Simulation summary

At the HSE06 on r²SCAN geometries level, a Ga atom (bonded to 6 O; to 5 O without the defect; 3.49 Å from the defect) at an O vacancy holding one H (charge -1; as H on metal; the missing O was bonded to 3 In and 1 Zn; nearest metals Zn at 1.5 Å, Zn at 1.7 Å, Zn at 1.8 Å, Zn at 2.4 Å and Zn at 3.2 Å) in InGaZnO4 with an amorphous structure (remark: such values missed their lab check; a learned potential made the glass; metals trap two of the electrons, and in HSE06 such forms are almost never as stable as charge +1; includes a lasting rearrangement of the glass) shows a ⁷¹Ga quadrupole coupling constant (C_Q) of 15.0 MHz.

According to DD-PBE0 on HSE06 geometries, interstitial H adjacent to a F atom occupying an O lattice site in α-Al2O3 (charge -1, spin 1/2, about C1 symmetry, nucleus: Al with 1 H at 1.58 Å and 5 O at 1.88 to 2.15 Å, 3.6 Å from the atom with the most spin) (remark: this charge is never the stable one) has an e²qQ/h of ²⁷Al of -14.8 MHz and a spin density integrated over the atom's Voronoi cell of 0.041 electrons.

According to r²SCAN+rVV10, originally adsorbate-free Si(100) with buckled dimer rows in p(2×2) order, with 6.8 HCl nm⁻² added by adsorption (1.18 nm² cell) (remark: a rebuilt layer, which a real surface needn't reach) has a mean Bader charge of added Cl bonded to 1 Si of -0.76 e and an average Cl–Si bond length of added Cl bonded to 1 Si of 2.051 Å.

According to r2SCAN meta-GGA, a suspended (110)-oriented film, 0.43 nm in thickness, of Al3Sc (Pm-3m) (3 atomic layers, both faces Al-terminated, 300 K, current along [001]) (remark: not checked against measurements; magnetic here, unlike the bulk, perhaps spuriously; functionals differ widely on its moments) has a width-normalised Sharvin conductance G_Sh/W of 4.00 G₀/nm, a ballistic conductance per unit cross-sectional area of 0.715 ×10¹⁵ S/m², a conductance per unit cross section relative to bulk in the ballistic limit of 1.23, a conductivity normalised by its bulk value at the same constant τ of 1.05 and a percentage of ballistic conductance carried by majority-spin electrons of 52 %.

According to r²SCAN+rVV10, the band of the wag of NH2 bonded to Hf and Si (mixed with the twist of NH2 bonded to Hf and Si; the highest in wavenumber of 3 such; one mode per cell) at the reacting site before the step N-HfCl3* + NH3 → N-HfCl2(NH2)* + HCl (earlier: HfCl4 binds at N-H and loses Cl as HCl) on β-phase Si3N4 (0001) surface with areal densities of 6.0 NH2/nm² and 6.0 NH/nm² (1.5 nm² cell) (remark: such values missed their lab check in r2SCAN+rVV10) has an ω_harm of 950 1/cm.

At the CCSD(T)//ωB97X-D3(BJ) level, the gas-phase dissociative ionization e⁻ + MeCp → C6H6⁺ (SMILES CC1=CC=C[C]1) + H + 2 e⁻ (parent molecule: methylcyclopentadienyl radical) (remark: not checked against measurements; a ground state's spin is unsure) shows a reaction threshold energy from thermochemistry at 0 K of 13.08 eV.

According to transition-state theory on rev-vdW-DF2//r²SCAN+rVV10, the reaction Hf(NMe2)4 → HfC8H24N4(H)* (in which the surface's O-H bond parts, with what it took from the surface in brackets; Hf(NMe2)4 = tetrakis(dimethylamido)hafnium) at a full inhibitor layer of 3-hexyne (bound by hexyne + H* → C6H11*; 2.5 per nm²), less one molecule per cell, on amorphous HfO2 surface bearing 6.7 OH groups per nm² (1.19 nm² cell, gas at 10 Pa) (remark: not checked against measurements; an unconfirmed saddle; one patch of a glass that a learned potential made; the product can fall back, so it assumes a further step that takes 1 s; with estimated vibrations) has a base-10 logarithm of the per-site net rate in s⁻¹ at 150 °C, assuming no competing reactions of -7.8, a base-10 logarithm of the per-site net rate in s⁻¹ at 250 °C, assuming no competing reactions of -10.3 and a base-10 logarithm of the per-site net rate in s⁻¹ at 350 °C, assuming no competing reactions of -12.0.

At the DFT (PBEsol) level, ZrO2:Sc (Pca2₁, 6.25% cation-site substitution, 1.56% of O sites vacant for charge balance) ((111) film at -1% biaxial strain, one quasi-random Zr30Sc2O63 cell, uniform polarization reversal with the polar and spacer layers swapping roles) (remark: the same calculation in r2SCAN+rVV10 missed its lab check; real films switch at far lower fields) shows an ideal coercive field from the steepest point of the switching energy profile, forward of 8.4 MV/cm and a backward intrinsic coercive field (maximum-slope estimate from the switching path) of 6.9 MV/cm.

At the r2SCAN meta-GGA level, the γ-line for a rigid shift of 1/6[11-2] on the (111) plane of C (Fd-3m) (in the glide set, under 2% tensile biaxial strain in the plane) (remark: not checked against measurements) shows an unstable SFE with out-of-plane relaxation only of 5238 mJ/m², a fractional slip displacement at the energy maximum, relaxed only along the plane normal of 0.5, a theoretical shear strength from the maximum slope of the γ-surface slip path, with relaxation only perpendicular to the slip plane of 121.82 GPa and a GSFE at full slip (normal relaxation only) of 410 mJ/m².

According to PBE0-D3(BJ)//ωB97X-D3(BJ), the gas-phase dissociative electron attachment e⁻ + guan → CH3CHNC(N(CH3)2)NCH(CH3)2⁻ + CH3 (parent molecule: the neutral radical of the N,N'-diisopropyl-2-dimethylamidoguanidinato ligand) (remark: not checked against measurements) has a reaction threshold energy from thermochemistry at 0 K of 1.00 eV.

At the r2SCAN meta-GGA level, interstitial F adjacent to an O atom occupying a N lattice site in hexagonal GaN (charge 0) shows a mean Bader charge per atom for 2 Ga atoms lying 1.9 Å from the defect center of 1.69 e, an atoms-in-molecules (AIM) charge of one gallium atom 2.1 Å from the defect's center of 1.68 e, a mean Bader charge per atom for 2 N atoms lying 2.7 Å from the defect center of -1.58 e, an atoms-in-molecules (AIM) charge of one gallium atom 2.9 Å from the defect's center of 1.68 e, a mean Bader charge per atom for 2 N atoms lying 3.0 Å from the defect center of -1.61 e and a mean Bader charge per atom for 2 Ga atoms lying 3.1 Å from the defect center of 1.67 e.

According to HSE06 hybrid DFT, O vacancy with added N near the amorphous HfO2/amorphous In2O3 interface (5.4 Å into the amorphous HfO2 from interface 1) (remark: one site in one model) has a total spin magnetisation in charge state -1 of 0.00 Bohr magnetons, a length of the shortest bond formed by the N atom, with Hf, charge state -1 of 1.951 Å and a q_IAO(N), charge state -1 of -0.81 e.